Compound, Symmetry, Method, Result, expt.
CaPuIrO6, No. 163, HSE06, calculated least direct gap 0.96 eV, -
C18H26F12HgN2P2S2, No. 2, r²SCAN+rVV10, mean Bader charge (F) -0.83 e, -
hexagonal close-packed Ni, -, r²SCAN, log moment slope with log volume 0.65; hydrostatic bulk modulus 213 GPa, "Ni (phase not stated): bulk modulus = 184.9 GPa (single crystal, 220 K, cubic, derived from single-crystal elastic constants)"
Ca10AlTi8NbSi10O50, No. 2, r²SCAN, quadrupole coupling size (Nb) 184 MHz; highest NQR line (Nb) 30.6 MHz, -
RhSbTe, No. 198, r²SCAN, bulk over shear modulus 1.56; longitudinal sound speed 4.91 km/s; transverse sound speed 2.89 km/s; mean sound speed 3.20 km/s; Debye temperature 338 K; minimum lattice thermal conductivity 0.75 W/(m K), -
LiBa2OsN4, No. 11, HSE06, sizes of the largest moments within atomic spheres (Os) 0.27 μB, -
EuC2O2N2, R3c, r²SCAN, magnetic moment 1.0 μB per atom, -
SrZnSbI, No. 166, HSE06, calculated least direct gap 0.61 eV; calculated band gap with spin-orbit coupling 0.38 eV; calculated least direct gap with spin-orbit coupling 0.38 eV, -
CaSc2S4, No. 227, r²SCAN shifted to the HSE06 gap, onset of direct absorption at 10 per μm 3.67 eV; direct absorption at 589 nm 0.00 per μm; efficiency of an ideal solar cell 0.5 μm thick by direct absorption 2.7 %, -
Cs2NaOs3O12, No. 166, r²SCAN, volume 16 Å³ per atom, -
RuRhSb6, No. 12, r²SCAN+rVV10, states at the Fermi level 0.43 per eV per atom, -
Cs3Eu2Cl9, No. 164, r²SCAN+rVV10, magnetisation 0.31 T, -
Tl2Sn2Se3, C2/m, r²SCAN+rVV10, mean Bader charge (Tl) 0.47 e; mean Bader charge (Sn) 0.87 e; mean Bader charge (Se) -0.89 e, -
RbK2PaS4, No. 10, r²SCAN+rVV10, "band centre from the valence band top (filled shells, Pa 5f) -1.01 eV; electrons per atom (filled shells, S 3p) 4.8; band centre from the valence band top (filled shells, S 3p) -1.42 eV", -
Ag8SeS2, C2/m, r²SCAN, colour CIELAB (L*) 67; colour CIELAB (a*) 1; colour CIELAB (b*) 4; colour CIELAB (C*) 4, -
TlCuSc2S4, No. 63, r²SCAN, volume 20 Å³ per atom, -
BaRh2O6, No. 162, r²SCAN, mean Bader basin volume (Ba) 25.4 Å³; mean Bader basin volume (Rh) 10.4 Å³; mean Bader basin volume (O) 14.4 Å³, -
La3MgCo8, No. 156, r²SCAN, formation energy 0.1 eV per atom, -
Ti2Co, No. 63, r²SCAN, nearest neighbours (Ti–Co) 2.58 Å, -
MgMnSe2, No. 166, r²SCAN, volume 20 Å³ per atom, -
Rb3TlIn2O6, No. 12, r²SCAN, mean Bader basin volume (Rb) 21.6 Å³; mean Bader basin volume (Tl) 16.5 Å³; mean Bader basin volume (In) 12.5 Å³; mean Bader basin volume (O) 14.2 Å³, -
ZrRhCu4, F-43m, r²SCAN, absorption of a small sphere in water (400 to 700 nm) 12 μm²/μm³; absorption of a small sphere in water (700 to 1350 nm) 5.3 μm²/μm³, -
Sc12MgNi6, Im-3, r²SCAN, mean Bader basin volume (Sc) 15.2 Å³; mean Bader basin volume (Mg) 34.7 Å³; mean Bader basin volume (Ni) 24.9 Å³, -
MgZr2Ni2, No. 127, r²SCAN, "electrons per atom (filled shells, Zr 4d) 3.3; band centre from the Fermi level (filled shells, Zr 4d) -2.06 eV; electrons per atom (filled shells, Ni 3d) 8.8; band centre from the Fermi level (filled shells, Ni 3d) -2.19 eV", -
ZnP, No. 2, r²SCAN, colour CIELAB (L*) 67; colour CIELAB (a*) 1; colour CIELAB (b*) -4; colour CIELAB (C*) 4, -
Ca2Au7Sn, No. 115, r²SCAN, interband ε2 (0.5 eV) 106; interband ε2 (0.75 eV) 76; interband ε2 (1 eV) 37; interband ε2 (1.25 eV) 23; interband ε2 (1.5 eV) 18; interband ε2 (2 eV) 11, -
CsCdPO4, P21, r²SCAN + SOC, r2SCAN gap with the coupling 3.59 eV, -
Zn2CoTa2O8, No. 15, r²SCAN+U shifted to the HSE06 gap, refractive index at 589 nm (at 25° from a) 2.12; refractive index at 589 nm (along b) 2.13; refractive index at 589 nm (at 25° from c) 2.15, -
Sc3TiAl8, No. 160, r²SCAN, formation energy -0.5 eV per atom, -
Ti3Ir2Pt, P4/mmm, r²SCAN, states at the Fermi level per eV per atom of its element (Ti 3d) 0.99; states at the Fermi level per eV per atom of its element (Ir 5d) 0.29; states at the Fermi level per eV per atom of its element (Pt 5d) 0.14, -
MgFeRuP2, I-4m2, r²SCAN, largest spin moment within a sphere 1.18 μB, -
Sc2ZrRh3, No. 123, r²SCAN, shear modulus 23.0 GPa; Young's modulus 65.5 GPa; Poisson ratio 0.42; density 7.97 g/cm³; hydrostatic bulk modulus 135 GPa; universal anisotropy index 18, -